DFT results

bare TiN(100), reaction HfCp(NMe2)3 → C11H22HfN3* + H* (by C-H scission, with the H going to the surface's N; HfCp(NMe2)3 = (cyclopentadienyl)tris(dimethylamido)hafnium), 1.16 nm² cell, gas at 10 Pa by transition-state theory on optB88-vdW//r2SCAN+rVV10 (remark: r2SCAN+rVV10 missed its lab check on sticking probabilities; crowded by its periodic images; with estimated vibrations) -> base-10 logarithm of the unimolecular rate constant from the adsorbed state in s⁻¹ at 250 °C 0.4
Br⁻ formation from gaseous CFBr by electron-induced ion-pair dissociation, leaving CF⁺ by CCSD(T)//ωB97X-D3(BJ) (remark: not checked against measurements) -> thermochemical threshold at 0 K 8.46 eV
columnar-ordered B-substituted wurtzite AlN (B on 8.33% of cation sites, filled columns parallel to the c axis), Al<sub>44</sub>B<sub>4</sub>N<sub>48</sub> cell at its equilibrium lattice parameters by LDA (remark: the same calculation in r2SCAN+rVV10 missed its lab check) -> in-plane optical dielectric constant (perpendicular to c) 4.53, out-of-plane optical dielectric constant (parallel to c) 4.73
Ge-O bond cleavage in GeH<sub>3</sub>-OH by HF<sub>2</sub>⁻ in aqueous solution, extra explicit waters: 3, etchant: 1 M, mechanism: associative by ωB97M-V/SMD//B3LYP-D4 (remark: this method missed its lab check; rough, as its top isn't a saddle) -> largest free energy barrier at 25 °C measured from the reactants or any preceding minimum 55.9 kJ mol⁻¹, log10 of the per-bond transition state theory rate in s⁻¹ at 25 °C in 1 M etchant 3.0, log_10 of the second-order transition-state theory rate constant per bond in M⁻¹ s⁻¹ (25 °C, dilute limit) 3.0
splitting of adsorbed CN into adsorbed carbon and nitrogen atoms on the rhodium (111) surface already carrying 4.0 carbon atoms per square nanometer, in-plane cell area 1.01 nm² by optB88-vdW//rev-vdW-DF2 (remark: the same calculation in rev-vdW-DF2 missed its lab check on clean surfaces' barriers; the layer rearranges into a higher form than its reference, and a lower one may exist) -> forward activation barrier from the adsorbed reactant 1.91 eV
As in place of one Al atom 5.3 Å below the Al-terminated Al3Ta(110) surface by r2SCAN+rVV10 on rescaled rev-vdW-DF2 geometries (remark: the same calculation in rev-vdW-DF2 missed its lab check on pure metals) -> As-on-Al defect formation energy E<sub>f</sub> (chemical potentials: gas-phase AsH<sub>3</sub> − 3/2 H<sub>2</sub> for As, elemental solid for Al) 0.36 eV
zinc-blende SiGe (F-43m), vacancy of Ge next to a vacancy of Si, an ordered alloy, charge -2, spin 1, about Cs symmetry, nucleus: Ge with 3 Si at 2.41 to 2.42 Å, with the most spin, mean of 2 alike by PBEsol on HSE06 geometries (remark: not a gapped ground state in this method; the isotropic part lacks core polarization) -> ⁷³Ge Fermi contact hyperfine interaction -68.9 MHz, anisotropic ⁷³Ge hyperfine coupling constant b (A∥ = a + 2b) -4.47 MHz
Si-O bond breaking by F⁻(aq) in SiO<sub>2</sub> modeled as a Si(OH)<sub>3</sub>-OSiF<sub>3</sub> cluster, extra explicit waters: 3, etchant: 1 M, mechanism: associative by r2SCAN-D4/SMD//B3LYP-D4 (remark: this method missed its lab check) -> G(reactant complex) − G(separated reactants) at 25 °C -3.9 kJ mol⁻¹, Gibbs free energy change at 25 °C from the separated reactants to transition state 1 (Si-F bond-forming step) 19.1 kJ mol⁻¹, relative Gibbs energy of the intermediate adduct (25 °C, separated reactants taken as zero) -3.1 kJ mol⁻¹, G(TS2) − G(separated reactants) for the Si–O bond-breaking step at 25 °C 18.8 kJ mol⁻¹, ΔG(separated reactants → product complex) at 25 °C -20.3 kJ mol⁻¹
dried amorphous SiO2, with strained, exposed Si and 1.4 free OH per nm², surface Si atom (bonded to 4 O, and to F of the adsorbate; 1.5 Å below the adsorbate-free surface's top heavy atom) beside intact adsorbed XeF2, coverage 0.69 per nm² by r2SCAN ΔSCF on r2SCAN+rVV10 geometries (remark: its lab check passed, but had no case like this; one small patch, and a learned potential made the glass; the surface is metastable, as it has a lower form; at best metastable, as a reacted form is lower) -> Si 2p3/2 core ionization energy (relative to the vacuum level of the surface with no adsorbate, calibrated using one experimental peak) 109.64 eV, silicon 2p3/2 core-electron binding energy shift (ΔCEBE) from the same level in the substrate 0.83 eV, initial-state contribution to the substrate-referenced silicon 2p3/2 binding-energy shift 1.00 eV, core-hole screening contribution to the Si 2p3/2 BE shift relative to the substrate signal -0.17 eV
amorphous InGaZnO<sub>4</sub> with a surface OH density of 6.9 nm⁻², surface O atom (bonded to H and Ga, and to Ru of the adsorbate; donating an H bond to O; 0.4 Å below the adsorbate-free surface's top heavy atom) beside intact adsorbed RuO4, areal coverage of 0.86 per square nanometer by PBEsol ΔSCF on r2SCAN+rVV10 geometries (remark: its lab check passed, but had no case like this; one small patch, and a learned potential made the glass; the surface is metastable, as it has a lower form; less sure, as electrons probably drifted into a level that the hole pulls down) -> O 1s core ionization energy (relative to the vacuum level of the surface with no adsorbate, calibrated using one experimental peak) 536.16 eV, oxygen 1s core-electron binding energy shift (ΔCEBE) from the same level in the substrate 1.51 eV
the reaction H2* → 2 H* on Ru(10-11) by optB88-vdW//rev-vdW-DF2 (remark: not checked against measurements) -> reaction energy at infinite separation of the adsorbed species -0.74 eV
gaseous Al(CH2tBu)Cl2, name: dichloro(neopentyl)aluminium by ωB97M-V//ωB97X-D3(BJ) -> positive-ion energy change on relaxing from the neutral's geometry -0.90 eV
Ni (Fm-3m), Re on Ni's site by RPBE (remark: this method missed its lab check) -> isotropic elastic dipole (positive for lattice expansion) 4.4 eV
the reaction N2H4* → 2 NH2* on N-terminated ε-TaN(10-11) by harmonic transition-state theory on RPBE//rev-vdW-DF2 -> log10 of the forward rate coefficient in s⁻¹ at 200 °C 11.0, log10 of the forward rate coefficient in s⁻¹ at 300 °C 11.5, log10 of the forward rate coefficient in s⁻¹ at 400 °C 11.8, base-10 logarithm of the per-site reverse rate constant in s⁻¹ at 300 °C and unit coverages -22.2, log10 of the reaction probability per gas-surface collision at 300 °C 0.0
gas-phase reaction GaCl3(NH3) → GaCl3 + NH3 by a collision-limit estimate on ωB97M-V//PBE0-D3(BJ) (remark: not checked against measurements) -> upper-bound log10 k(p→∞) at 200 °C, with k in s⁻¹ 3.2, upper-bound log10 k(p→∞) at 300 °C, with k in s⁻¹ 5.6, upper-bound log10 k(p→∞) at 400 °C, with k in s⁻¹ 7.3
solid Ca(C14H23)2(thf) (C14H23 has SMILES CC(C)c1cc(C(C)C)c(C(C)C)[cH-]1), hypothetical molecular crystal isostructural with its strontium counterpart, space group C2/c, 2 formula units per primitive cell by r2SCAN+rVV10//rev-vdW-DF2 (remark: the same calculation in rev-vdW-DF2 missed its lab check on differences between like compounds) -> magnitude of the static lattice energy (vibrations neglected) 180.0 kJ mol⁻¹, enthalpy of sublimation at 298 K, estimated as the static sublimation energy minus 2RT 175.1 kJ mol⁻¹
Cu2O(100) with 5.6 bridging OH per nm² (a model of copper's native oxide), bis(ethylcyclopentadienyl)ruthenium adsorbed on a full inhibitor layer of aniline (bound by aniline + OH* → C6H6N* + H2O; 4.2 per nm²), less one molecule per cell,, 1.43 nm² cell by optB88-vdW//r2SCAN+rVV10 (remark: not checked against measurements) -> non-dissociative adsorption energy (negative if bound) -1.00 eV
OH-terminated amorphous TiO<sub>2</sub> (4.1 OH nm⁻²), reaction C4H12NSi* + H2 → C4H13NSi + H* at a full inhibitor layer of bis(dimethylamino)dimethylsilane (bound by SiMe2(NMe2)2 + H* → SiC4H12N* + C2H7N; 2.0 per nm²), A = 1.46 nm² per cell by r2SCAN+rVV10 (remark: this method missed its lab check on layers' densities and losses; one patch of a glass that a learned potential made) -> ΔE<sub>rxn</sub> (separated reactants → adsorbed products) 0.81 eV, reaction energy between isolated reactants and isolated products 2.08 eV, byproduct desorption energy, E<sub>des</sub> 1.28 eV
the gas-phase ion-pair formation e⁻ + AlH2Br → AlH2⁺ + Br⁻ + e⁻ by ωB97M-V//ωB97X-D3(BJ) (remark: not checked against measurements) -> thermochemical threshold at 0 K 8.16 eV
gaseous TaCl5(NH3), name: amminepentachlorotantalum by B2GP-PLYP-D3(BJ)//ωB97X-D3(BJ) (remark: not checked against measurements) -> first vertical ionization energy 10.39 eV, IE_ad 9.74 eV, vertical first electron affinity 1.86 eV, adiabatic electron affinity EA_ad 2.15 eV, vertical detachment energy of the anion 2.41 eV
(CH<sub>3</sub>)<sub>3</sub>CN-covered Si-terminated NbSi<sub>2</sub>(10-12), in-plane cell area 2.05 nm² by rev-vdW-DF2 -> surface work function at 0.5 adsorbates/nm² 4.67 eV, mean atoms-in-molecules (Bader) net charge per adsorbate at 0.5 per square nanometre -1.29 e, surface work function at 1.0 adsorbates/nm² 4.27 eV, mean atoms-in-molecules (Bader) net charge per adsorbate at 1.0 per square nanometre -1.45 e, surface work function at 1.5 adsorbates/nm² 4.08 eV, mean atoms-in-molecules (Bader) net charge per adsorbate at 1.5 per square nanometre -1.36 e
adsorbate-free Cu (111) facet, surface Cu atom (bonded to H and 9 Cu; level with the adsorbate-free surface's top heavy atom; one of 4 alike) beside reacted GeH2 (split into Ge (on Cu) and 2 × H (on Cu)), areal coverage of 1.14 per square nanometer by RPBE ΔSCF on r2SCAN+rVV10 geometries (remark: its lab check passed, but had no case like this; other products may be lower) -> Cu 2p3/2 XPS peak position on a Fermi-referenced binding-energy scale calibrated with one measured line 932.70 eV, copper 2p3/2 core-electron binding energy shift (ΔCEBE) from the same level in the substrate -0.11 eV
aqueous cleavage of the Si-Si bond of Si(BH3⁻)(SiH3)(OH)-SiH3 (a cluster model of silicon with boron) by HF2⁻, adduct-free direct pathway, 1 M etchant, 3 added explicit waters by ωB97M-V/SMD//B3LYP-D4 (remark: this method missed its lab check; continuum solvation is poor at so high a charge) -> largest free energy barrier at 25 °C measured from the reactants or any preceding minimum 83.7 kJ mol⁻¹, log10 of the per-bond transition state theory rate in s⁻¹ at 25 °C in 1 M etchant -1.9, log_10 of the second-order transition-state theory rate constant per bond in M⁻¹ s⁻¹ (25 °C, dilute limit) -1.9
wurtzite AlN (P6<sub>3</sub>mc, hexagonal), vacancy–vacancy defect pair (V<sub>Al</sub>–V<sub>N</sub>), charge -1, spin 1/2, about Cs symmetry, nucleus: N with 4 Al at 1.84 to 1.93 Å, 3.13 Å from the atom with the most spin, mean of 2 alike by r2SCAN on HSE06 geometries -> ¹⁴N quadrupole coupling constant e²qQ/h 0.47 MHz, spin density integrated over the atom's Voronoi cell 0.032 electrons
bare, unpassivated NiSi(010) (space group No. 62, Pnma setting, b shortest), C atom (in CH3AlCl; bonded to 3 H and Al) of reacted AlMe2Cl (split into CH3AlCl (on Ni and Si) and CH3 (on Si)), areal coverage of 0.89 per square nanometer by r2SCAN ΔSCF on r2SCAN+rVV10 geometries (remark: its lab check passed, but had no case like this; the thin slab distorts; the surface is metastable, as it has a lower form; other products may be lower) -> C 1s XPS peak position on a Fermi-referenced binding-energy scale calibrated with one measured line 283.36 eV
Os (P6<sub>3</sub>/mmc, hexagonal), free-standing 0.87 nm diameter [10-10] nanowire, 20-atom repeat unit, axial transport at 300 K by r2SCAN (remark: not checked against measurements; magnetic here, unlike the bulk, perhaps spuriously; functionals differ widely on its moments) -> ballistic conductance 5.24 G₀, area-normalized ballistic conductance 0.686 ×10¹⁵ S/m², specific ballistic conductance (G/A) divided by its bulk value 0.610, (σ/τ)/(σ/τ)_bulk at equal constant τ 0.211, percentage of ballistic conductance from the spin channel that dominates transport 50 %
H<sub>3</sub>O⁺-assisted cleavage of the Si–N bond by HF in water for the Si(NH<sub>2</sub>)<sub>3</sub>-NHSi(CH<sub>3</sub>)<sub>3</sub> cluster model of SiCN, with 3 extra water molecules treated explicitly, 1 mol L⁻¹ preassembled etchant, via an associative pathway by PBE0-D3(BJ)/SMD//B3LYP-D4 (remark: this method missed its lab check) -> ΔG(separated reactants → product complex) at 25 °C -188.1 kJ mol⁻¹
aqueous-phase attack of the OH⁻ ion that cleaves the Si–N bond of Si(NH<sub>2</sub>)<sub>2</sub>F-NHSiH<sub>3</sub> (a cluster representing silicon nitride), 1 further explicit water, etchant at 1 mol/L, associative path by ωB97M-V/C-PCM//B3LYP-D4 (remark: this method missed its lab check; with so few waters the separated reactants lie too high, so the etchant seems too reactive) -> G(reactant complex) − G(separated reactants) at 25 °C 13.2 kJ mol⁻¹, Gibbs free energy change at 25 °C from the separated reactants to transition state 1 (Si-O bond-forming step) 29.6 kJ mol⁻¹, Gibbs energy change from the separated reactants to the first intermediate (adduct) at 25 °C -39.8 kJ mol⁻¹, ΔG of the second intermediate vs. separated reactants (adduct, 25 °C) 10.6 kJ mol⁻¹, ΔG(separated reactants → product complex) at 25 °C -46.4 kJ mol⁻¹
lithium-doped tetragonal ZrO<sub>2</sub> (space group P42/nmc) with Li on 6.25% of its cation sites and compensating vacancies on 4.69% of its O sites, zero stress, one Zr<sub>30</sub>Li<sub>2</sub>O<sub>61</sub> special quasirandom structure (SQS) by r2SCAN (remark: the same calculation in r2SCAN+rVV10 missed its lab check; the tetragonal cell has distorted in this method) -> energy relative to the monoclinic phase 11.2 meV per formula unit
baddeleyite-type HfO<sub>2</sub>, tungsten in an interstitial position, charge +3, spin 1/2, about C1 symmetry, nucleus: O with 1 W at 2.05 Å and 3 Hf at 2.17 to 2.19 Å, 2.05 Å from the atom with the most spin by PBEsol on HSE06 geometries (remark: the sign means little, as η is near 1) -> ¹⁷O quadrupole coupling constant 2.93 MHz
gaseous CHF2OCF2 by ωB97M-V//ωB97X-D3(BJ) (remark: not checked against measurements) -> adiabatic electron affinity EA_ad 2.17 eV
the gas-phase protolysis SiBr4 + HI → SiBr3I + HBr by r2SCAN-D4//ωB97X-D3(BJ) -> enthalpy of reaction at 298 K 11.7 kJ mol⁻¹